Computed values

Q: What does r²SCAN give for Au in Fm-3m (in shear on (111) along [-1-12], other stresses relaxed)?
A: The distance between the Au-Au neighbours that the load stretches most (at 0% shear strain) is 2.917 Å, the distance between the Au-Au neighbours that the load stretches most (at 1.4% shear strain) is 2.926 Å, the distance between the Au-Au neighbours that the load stretches most (at 3.5% shear strain) is 2.941 Å and the distance between the Au-Au neighbours that the load stretches most (at 7% shear strain) is 2.979 Å.